At the PET-OMat-S (machine-learned potential) level, Ta$_{2}$Zr$_{2}$C$_{3}$ (C2/m, #12) shows an enthalpy of formation of -0.81 eV per atom.
According to PBEsol, InNbO$_{4}$ (indium niobate) (P2/c, #13) (+1% axial strain in the [010] direction) has a calculated smallest direct gap of 3.367 eV.
At the PBEsol level, CdHg$_{3}$S$_{2}$Se$_{2}$ (Cmm2, #35) shows a power reflection coefficient at 589 nm of 31.65 %, a refractive index at 589 nm of 3.276, a refractive index at 193 nm of 2.138 and an optical extinction coefficient at a wavelength of 193 nm of 1.475.
At the PBEsol level, AlGaAs$_{2}$ (P$\bar{4}$m2, #115) (+1.8% [100]/[001] shear strain) shows a lowest ω$_{opt}$(Γ) (< 0 if imaginary) of 69.14 cm⁻¹.
According to r2SCAN, Ni$_{2}$PtFe$_{3}$ (P3m1, #156) has a DOS near E$_{F}$ (about ±0.2 eV) of 0.992 states/eV per atom, a spin polarization near the Fermi level of -70.49 %, a largest on-site spin moment of 3.008 μ_B and an orbital magnetic moment of the most magnetic element of 0.051 μ_B.
According to vdW-DF-cx, Ni$_{8}$N (Fm$\bar{3}$m, #225) (treated as non-magnetic) (remark: doubtful: it includes the strain energy of another functional's geometry) has a total energy relative to the FM-initialised calculation of 6.24 meV per Ni atom.
At the PET-OMat-S+D3(BJ) (machine-learned potential) level, uzonite (tetraarsenic pentasulfide) shows an enthalpy of formation of -0.19 eV per atom.
According to HSE06+BSE, beta-cristobalite silica (I$\bar{4}$2d, #122) (+4.5% [100]/[001] shear strain) has a ground-state direct-exciton binding energy of 1.322 eV and an index of refraction n at a wavelength of 589 nm accounting for electron-hole attraction of 1.522. In the lab, unstrained SiO2 (quartz) shows a refractive index of 1.544 (at 589 nm, single tabulated index). In the lab, unstrained SiO2 (α-quartz, P3121) shows an exciton binding energy of 0.6 eV (single crystal, approximate, absorption edge minus first exciton peak).
According to TASK, ZnLiNaS$_{2}$ (P3m1, #156) (biaxially strained by +1.5% in the (0001) plane, cell otherwise fixed) has a m$_{e}$* of 0.29 m₀.
According to N12, C$_{6}$Br$_{6}$ (P2$_{1}$/c, #14) has a direction-averaged hole mass m$_{h}$ (harmonic mean) of 2.512 m₀.
According to rMS-RPBEl, V2Ni (I4/mmm) has a calculated band gap of 0.00 eV.
At the r2SCAN level, PtCrF$_{6}$ (P$\bar{1}$, #2) (magnetic moments reversed on every other (010) plane) shows a net spin moment of 0.00 μ_B/atom.
At the PBEsol level, PdCoIn4 (P4/mmm) shows an enthalpy of formation of -0.17 eV per atom.
At the SevenNet-0 (machine-learned potential) level, Ag6InGe (Fmmm) shows a B$_{0}$ of 85 GPa.
At the HSE06+BSE level, Rb3ReO4 (Imm2) (-1.2% uniaxial strain along [001]) shows a ground-state direct-exciton binding energy of 2.529 eV and a lowest bright exciton energy of 2.433 eV.
According to r2SCAN+D3(BJ), Bi$_{2}$Te$_{3}$ (bismuth telluride) (C2/m, #12) has a mass per unit volume of 7.461 g/cc, a ⟨d$_{NN}$⟩ of 3.096 Å, a unit-cell parameter a of 7.574 Å, a lattice constant b of 4.374 Å, a c of 10.76 Å and a β (conventional cell) of 90.01 degrees. Experimentally, Bi2Te3 (hexagonal, R-3m) has a density of 7.74 g/cm³ (298 K).
According to HSE06, TlSrO$_{6}$Cl (P312, #149) (remark: doubtful: two programs disagree under PBEsol) has a calculated band gap of 2.70 eV.
According to PET-OMat-S (machine-learned potential), Y6ScInN8 (P2/m) (-0.8% uniaxial strain along [100]) has an average volume per atom of 14.1 Å³ per atom.
At the HSE06 level, IrGe (P6$_{3}$/mmc, #194) shows a DOS near E$_{F}$ (about ±0.2 eV) of 0.290 states/eV per atom, an average electron speed at the Fermi level of 9.850 10⁵ m/s, a G$_{Hill}$ of 76.49 GPa, a VRH-averaged elastic modulus E of 205.0 GPa, a structural energy difference relative to the Pnma form of 81.41 meV per atom and an isotropic Poisson ratio (VRH) of 0.340.
At the PBEsol level, PdPt$_{5}$Ti$_{4}$ (P4/mmm, #123) shows an average volume per atom of 14.9 Å³ per atom.
According to N12, Ni$_{2}$Mn (C2/m, #12) (remark: doubtful: it includes the strain energy of another functional's geometry) has an enthalpy of formation of -0.02 eV per atom.
According to PBEsol, AuBi (P4/mmm) has a mass per unit volume of 14.64 g/cc, a ⟨d$_{NN}$⟩ of 3.113 Å, a unit-cell parameter a of 3.452 Å, a c of 3.865 Å and an average Bi-site bond length (12 nearest neighbors) of 3.226 Å.
At the PET-OMat-S (machine-learned potential) level, V$_{2}$TiHfN$_{4}$ (Pmm2, #25) (remark: without LO-TO splitting) shows a maximum zone-center phonon frequency (no LO-TO splitting) of 608 cm⁻¹.
At the vdW-DF level, a sheet of InSbSiTe4 (remark: doubtful) shows an IP of 4.45 eV.